Co6BSn2 in Fm-3m, (111) surface, 8.6 Å film / r2SCAN+rVV10 (remark: doubtful) / DOS within ~0.2 eV of E<sub>F</sub> 0.663 states/eV per atom / degree of spin polarisation around E<sub>F</sub> -26.99 %
Ge<sub>2</sub>LaNi<sub>4</sub>(1 0 1) in I4/mcm, #140, thickness t = 13.1 Å / HSE06 / DOS within ~0.2 eV of E<sub>F</sub> 0.446 states/eV per atom
FeNiTi<sub>4</sub>(0 1 0) in Cmmm, #65, thickness t = 14.3 Å / r2SCAN+rVV10 (remark: doubtful) / DOS within ~0.2 eV of E<sub>F</sub> 0.866 states/eV per atom / degree of spin polarisation around E<sub>F</sub> 10.74 % / largest on-site spin moment 1.592 Bohr magnetons
Ga<sub>2</sub>Ir<sub>2</sub>LaSr(11-20) in P-3m1, #164, thickness t = 6.4 Å / r2SCAN / DOS within ~0.2 eV of E<sub>F</sub> 0.581 states/eV per atom
MgNi5, (010) film, about 11 Å thick, with Pd for the outermost Ni / mBEEF / DOS within ~0.2 eV of E<sub>F</sub> 0.616 states/eV per atom / degree of spin polarisation around E<sub>F</sub> -40.92 % / largest on-site spin moment 0.687 Bohr magnetons
Al<sub>2</sub>CaCu<sub>2</sub>(1 0 0) in P4/nmm, #129, thickness t = 4.1 Å / AM05 (remark: doubtful) / DOS within ~0.2 eV of E<sub>F</sub> 0.597 states/eV per atom
Hf<sub>2</sub>N<sub>3</sub>Sc<sub>2</sub> in C2/m, #12 / HSE06 / DOS within ~0.2 eV of E<sub>F</sub> 0.233 states/eV per atom
InLaMgSr(1 1 0) in P4mm, #99, thickness t = 11.1 Å / MVS / DOS within ~0.2 eV of E<sub>F</sub> 0.877 states/eV per atom